Computed values

We ran PBEsol+D3 on Na_Rb (8-fold site) in Rb3MgH5 [I4/mcm, tetragonal] (1/12 substitution) (remark: doubtful: it includes the strain energy of another functional's geometry) and found that its substitution energy is 0.50 eV.

We ran MS1 on TaIr [Pmma, orthorhombic] and found that its theoretical band gap is 0.00 eV.

We ran r2SCAN on Ga substituting for Sn (site 1 of 4) in SnGe [R3m] (1 in 16) and found that its lattice constant a is 4.310 Å, its lattice constant c is 42.33 Å, its mean distance from the doped site to its 4 nearest neighbours is 2.539 Å and its change in volume per atom is -1.473 %.

As measured, K2UO4 (I4/mmm) has a formation enthalpy of -1920.7 kJ/mol (298.15 K, solution calorimetry). When K2UO4 [I4/mmm] is calculated with HSE06, the energy of formation is -2.79 eV/atom.

When Y2RhSi3 [P6_3/mmc, hexagonal] is calculated with r2SCAN, the energy of formation is -1.01 eV/atom.

When a (11-20)-oriented Ir2InO6 surface [P-31m, trigonal] (5.1 Å slab) is calculated with HSE06, the theoretical band gap is 0.64 eV.

When neutral V_Ta in Ta2Nb3Ru5 [P2/m, monoclinic] (supercell of 30 atoms) is calculated with HSE06, the density of states within about 0.4 eV of the Fermi level is 0.482 states/eV per atom.

When Cd_Ca in Ca2Zn3 [P4/mbm, tetragonal] (1/12 substitution) is calculated with PBEsol, the lattice constant a is 6.894 Å, the lattice constant c is 4.588 Å, the mean distance from the doped site to its 15 nearest neighbours is 3.258 Å and the change in volume per atom is -3.231 %.

When Sr2AuCu [P2_1/m, monoclinic] is calculated with PBEsol, the density of states within about 0.2 eV of the Fermi level is 0.535 states/eV per atom.

We ran v2-sregTM on TiMo3Si2C6 [P3m1, trigonal] and found that its density of states within about 0.4 eV of the Fermi level is 0.432 states/eV per atom.

We ran r2SCAN on Hg substituting for Ga in Cr3GaN [R-3m] (1 in 7) and found that its lattice constant a is 5.382 Å, its lattice constant c is 6.595 Å, its mean distance from the doped site to its 12 nearest neighbours is 2.756 Å and its change in volume per atom is 0.997 %.

We ran rMS-RPBEl on Ti_Si (4-fold site) in Pt2Si3 [P6_3/mmc, hexagonal] (1/18 substitution) (remark: doubtful: it includes the strain energy of another functional's geometry) and found that its substitution energy is -0.58 eV.

We ran HSE06 on a neutral Mg vacancy in MgFe2 [Fd-3m] (24-atom cell, Mg-rich) (remark: doubtful: it includes the strain energy of another functional's geometry) and found that its defect formation energy is 2.07 eV.

We ran rev-vdW-DF2 on neutral V_Si in Sc3Cu4Si2 [P-62m, hexagonal] (supercell of 27 atoms) and found that its density of states within about 0.4 eV of the Fermi level is 0.575 states/eV per atom.

When a (100)-oriented KPbF2Br surface [Cmcm, orthorhombic] (5.9 Å slab) is calculated with HISS, the theoretical smallest direct gap is 5.397 eV.

We ran PBEsol on Cd6ZnSe3Te4 [Cm, monoclinic] and found that its shear modulus (Hill average) is 15.75 GPa, its Young's modulus (Hill average) is 42.47 GPa and its Poisson's ratio (Hill average) is 0.348.

When In substituting for Hf in SrHfO3 [Pnma] (1 in 8) is calculated with PBEsol, the net spin moment of the cell is 1 μB and the largest spin moment on one atom is 0.104 μB.

When P_S (site 2 of 2) in Cd5OS4 [I-4m2, tetragonal] (1/12 substitution) is calculated with PBEsol (remark: doubtful: it relaxed to a cell whose proportions differ from the given one's by over 8%), the substitution energy is 2.42 eV.

We ran PBEsol on a (10-10)-oriented Ta2IrAl3 surface [P6_3/mmc, hexagonal] (4.4 Å slab) and found that its density of states within about 0.2 eV of the Fermi level is 1.013 states/eV per atom.

We ran r2SCAN on Hf substituting for Ta in Ta3Al2C [P4132] (1 in 12) and found that its lattice constant a is 7.085 Å, its mean distance from the doped site to its 2 nearest neighbours is 2.257 Å and its change in volume per atom is 0.944 %.

When Ru substituting for Nb in KNbO3 [P4mm] (1 in 8) is calculated with r2SCAN, the lattice constant a is 3.967 Å, the lattice constant c is 4.067 Å, the mean distance from the doped site to its 6 nearest neighbours is 1.972 Å and the change in volume per atom is -1.373 %.

We ran DSH on Na_Sr in SrBi2O4 [C2/m, monoclinic] (1/4 substitution) and found that its theoretical gap between filled and empty levels is 2.461 eV, its net spin moment of the cell is 1 μB and its largest spin moment on one atom is 0.770 μB.

When neutral V_Pd (site 1 of 5) in TiPd14Sn [P4/mmm, tetragonal] (32-atom cell, chemical potentials of the pure elements) is calculated with SevenNet-0 (machine-learned potential), the defect formation energy is 1.21 eV.

We ran TM on neutral V_Pt (11-fold site) in Pt5PbSi [P4/mmm, tetragonal] (supercell of 28 atoms) and found that its density of states within about 0.4 eV of the Fermi level is 0.247 states/eV per atom.

We ran r2SCAN on TiCu7Al5 [C2, monoclinic] and found that its lattice constant a is 9.700 Å, its lattice constant b is 8.445 Å and its lattice constant c is 4.864 Å.

When CaCu2Al2 [P4/nmm, tetragonal] is calculated with PBEsol, the energy of formation is -0.26 eV/atom.

We ran HSE06 on a (001)-oriented Cr2Ta2C3 surface [C2/m, monoclinic] (9.7 Å slab) and found that its net moment is 0.57 μB/atom.

We ran PBEsol on Pd6AuIn5 [Immm, orthorhombic] (remark: without LO-TO splitting) and found that its top optical phonon is 186 cm-1.

We ran SG4 on Mo3Sb [Pm-3n, cubic] and found that its energy of formation is 0.04 eV/atom.

We ran PBEsol on KVCl6 [F-43m, cubic] and found that its Poisson's ratio (Hill average) is 0.356, its longitudinal speed of sound in a polycrystal is 2.387 km/s, its transverse speed of sound in a polycrystal is 1.127 km/s and its elastic Debye temperature is 124.9 K.

When the (001) surface of Sc4FeTe [C2/c] (5.1 Å film) is calculated with HSE06, the work function is 3.13 eV.

We ran HSE06 on neutral Cu_Pd (site 5 of 5) in TaPd14Cu [P4/mmm, tetragonal] (supercell of 32 atoms) and found that its density of states within about 0.4 eV of the Fermi level is 0.565 states/eV per atom.